CCSD(T)//PBE0-D3(BJ) predicts that the gas-phase reaction PH2(tBu) + H2O → PH2(OH) + isobutane (remark: not checked against measurements) has an enthalpy of reaction at 298 K of -2.4 kJ mol⁻¹.